When BiLu₂SbO₆ (R3) (-0.5% biaxial strain in the (0001) plane) is calculated with DFT (PBEsol), the theoretical energy band gap is 2.8 eV.
We ran DFT (PBEsol) on V4Co4SiGe3 (P-43m) (remark: without LO-TO splitting) and found that its ω_max(Γ) is 383 cm-1.
We ran hybrid DFT (HSE06) on Ta4Mo (R-3m) and found that its DOS within ~0.2 eV of EF is 0.841 states/eV per atom, its arithmetic mean of the Voigt and Reuss shear moduli is 78.89 GPa, its E_Hill is 211.2 GPa, its elastic modulus C11 is 315.8 GPa, its elastic modulus C12 is 182.8 GPa and its elastic modulus C13 is 151.8 GPa.
We ran hybrid DFT (HSE06) on SnCs₂P₂ (Ibam) and found that its theoretical energy band gap is 2.1 eV.